Y4Te3SeF4 in Cm
functional: PBEsol
hole eff. mass (directional harmonic avg.): 0.293 m0
GH: 24.07 GPa
modulus of elasticity (Hill average): 64.08 GPa
highest Gamma-point phonon wavenumber of the calculated cell: 418.6 cm⁻¹
ΔE_mix vs. R-3m YSeF and R-3m YTeF: 5.641 meV per atom
Poisson's ratio from the Hill-averaged bulk and shear moduli: 0.331

tetragonal copper nitroprusside (FeCuC5N6O)
functional: SevenNet-l3i5+D3(BJ) (machine-learned potential)
mean atomic volume: 19.9 A^3/atom

rutile GeO2 in P42/mnm, +1.5% shear deformation between [001] and [100]
functional: PBEsol
lowest optical-branch frequency at the BZ center (negative for an imaginary mode): 147.5 cm⁻¹

Hf2V4CN5 in P3m1, on the lattice of Hf2Ti4CN5
functional: HSE06
calculated band gap: 0.00 eV

V2PdCu in P4/mmm
functional: MACE-MPA-0 (machine-learned potential)
lowest optical-branch frequency at the BZ center (negative for an imaginary mode): 97.97 cm⁻¹

Fe2CoPd2Ni in P4mm
functional: r2SCAN
ρ_calc: 9.614 g/cm3
mean nearest-neighbour (NN) spacing: 2.565 Å
unit-cell parameter a: 2.644 Å
lattice parameter c: 10.93 Å
average distance from the Pd site to its 12 nearest neighbors: 2.661 Å

HgCd2SSe2 in P3m1
functional: r2SCAN
hole eff. mass (directional harmonic avg.): 0.119 m0

Al3NAs2 in I-4m2
functional: r2SCAN
ρ_calc: 3.825 g/cm3
mean nearest-neighbour (NN) spacing: 2.214 Å
unit-cell parameter a: 3.727 Å
lattice parameter c: 15.30 Å
average distance from the N site to its 4 nearest neighbors: 2.039 Å